DFT results

I4/mmm MoSi2(110) on P63/mmc Ti3Al(0001), fit 3 was studied in r²SCAN+rVV10, where its interface separation energy equals 4.19 J m⁻², its shortest interatomic distance across the interface equals 2.51 Å and its contact potential difference equals -0.214 eV.

Within r²SCAN with HSE06 band edges, the interface between Hf3V and a-Al2O3 (remark: a learned potential made the glass; doubtful) is found to have a barrier height Φ_Bp of 4.77 eV.

the NiB(010)/Ba5Nb4O15(0001) interface was studied in r²SCAN+rVV10, where its shortest interatomic distance across the interface equals 2.86 Å and its potential step due to the interface dipole equals 1.34 eV.

P2/c LuTaO4(11-1) on Pnma CuSbS2(001) was studied in r²SCAN+rVV10, where its interface separation energy equals 0.627 J m⁻², its shortest interatomic distance across the interface equals 2.13 Å and its potential step due to the interface dipole equals -0.358 eV.

a SbI3(0001)/Si(111) stack was studied in r²SCAN+rVV10 with HSE06 band edges, where its valence band offset of SbI3 with respect to Si equals -0.381 eV and its conduction band offset of SbI3 with respect to Si equals 0.693 eV.

Within r²SCAN+rVV10, I4/mmm Rb2HgO2(101) on C2/c BiVO4(11-1), fit 2 is found to have an interface separation energy of 0.533 J m⁻², a shortest interatomic distance across the interface of 2.27 Å and a potential step due to the interface dipole of -2.15 eV.

Within DFT-r2SCAN, weberite-type Y3TaO7 [C222_1] is found to have an epitaxial strain on Si(001) (best simple match) of 3.6 %.

the GaP/In0.3125Al0.6875P interface, strained to Al0.25Ga0.75P (001) was studied in HSE06 + spin-orbit coupling, where its conduction band offset of In0.3125Al0.6875P with respect to GaP equals -0.431 eV, its valence band offset of GaP with respect to In0.3125Al0.6875P equals 0.226 eV, its calculated band gap of GaP equals 2.20 eV and its calculated band gap of In0.3125Al0.6875P equals 2.00 eV.

a NiSi2 contact on ZnS(110) was studied in DFT-r2SCAN, where its specific interfacial energy equals 1.16 J m⁻².

Within r²SCAN+rVV10 with HSE06 band edges, a cubic ZnS(110)/SrUO4(11-20) stack is found to have a valence band offset of ZnS with respect to SrUO4 of 1.88 eV and a conduction band offset of ZnS with respect to SrUO4 of 1.92 eV.

the Zn0.8125Mg0.1875Se/In0.125Al0.25Ga0.625As interface, strained to Ge (110) was studied in HSE06 + spin-orbit coupling (remark: this method failed a lab check: barrier for electrons), where its conduction band offset of In0.125Al0.25Ga0.625As with respect to Zn0.8125Mg0.1875Se equals 0.0333 eV.

Within r²SCAN+rVV10 with HSE06 band edges, a SiO2(100) (P4_32_12)/hexagonal CdSe(0001)A stack is found to have a valence band offset of SiO2 with respect to CdSe of -2.63 eV and a conduction band offset of SiO2 with respect to CdSe of 3.50 eV.